Computed values

[PET-OMat-S (machine-learned potential)] cubic trilithium bismuthide, -2.25% uniaxial strain along [111], other dimensions held: min. optical phonon freq. at Γ (imag. as negative) = 151.7 cm^-1
[PBE+D3(BJ)] CdI2-type hafnium(IV) sulfide: min. optical phonon freq. at Γ (imag. as negative) = 152.5 cm^-1
[optB88-vdW] IrSi2 (space group No. 225), +2.4% uniaxial strain along [001], other dimensions held: min. optical phonon freq. at Γ (imag. as negative) = 225.8 cm^-1
[PET-OMAD-S (machine-learned potential)] Sc3Al2N5 (space group No. 12): min. optical phonon freq. at Γ (imag. as negative) = 189.4 cm^-1